Computed values

crystal; symmetry; system; theory; remark; result
CoAl3; P42/mnm, #136; neutral V_Al defect (2-fold site), supercell size: 32 atoms, chemical potential limit: Al-rich; DFT (r2SCAN); -; formation energy 1.2 eV
KS; P-62m, #189; N_S defect (site 1 of 2), 1 of 18 replaced; DFT (r2SCAN); -; substitution energy 3.6 eV
TaCo2Cu; P4/mmm, #123; neutral V_Co defect, 32 atoms per supercell; r²SCAN+rVV10; -; density of states within about 0.4 eV of the Fermi level 0.425 states/eV per atom
TaNb4Si3; C2/c; In substituting for Si (next to 8 Nb and 2 Si), 1 in 12; GAM; doubtful: it includes the strain energy of another functional's geometry; substitution energy 4.6 eV
Sc4PtNi2Au; R-3m, #166; (10-10) surface plane, film thickness 3.9 Å; HSE03; -; work function 3.1 eV
ScGaIn2N4; Pm, #6; -; GW (G0W0@PBEsol); -; calculated band gap 2.0 eV
Mn3SnC; Cmcm, #63; -; DFT-PBEsol; -; "Poisson's ratio (Hill average) 0.325; longitudinal speed of sound in a polycrystal 5.566 km/s; transverse speed of sound in a polycrystal 2.835 km/s; elastic Debye temperature 410.3 K"
HfPd9Sn2; P4/mmm, #123; -; DFT (LDA); -; density of states within about 0.4 eV of the Fermi level 0.268 states/eV per atom
In6AlAs4Sb3; R3m; neutral As vacancy (site 1 of 4), 42-atom cell, from the pure elements; hybrid DFT (HSE06); doubtful: it includes the strain energy of another functional's geometry; formation energy 2.9 eV
PbSn4S5; I4, #79; (100) surface plane, film thickness 18.3 Å; r²SCAN+SOC; doubtful: it includes the strain energy of another functional's geometry; surface energy -0.1 J/m2
Sb2OS2; Cmc21, #36; (110) surface plane, film thickness 3.7 Å; DFT (r2SCAN); -; ionization potential 5.9 eV
NiV2O6; Amm2, #38; (010) surface plane, film thickness 10.7 Å; DFT (r2SCAN); -; ionization potential 7.6 eV
Cd4HgS3Se2; R3m; (010) surface, 8.4 Å film; hybrid DFT (HSE06); -; calculated band gap 2.2 eV
Ba2GaSnAs; P21/m, #11; (100) surface plane, film thickness 7.5 Å; hybrid DFT (HSE06); -; calculated smallest direct gap 0.650 eV
Y2Ga4ScAlN8; Amm2, #38; -; rSCAN; -; electron effective mass 0.25 m_e
Na2ZnPH; P21/m, #11; (100) surface plane, film thickness 12.0 Å; DFT-PBEsol; -; electron affinity 1.1 eV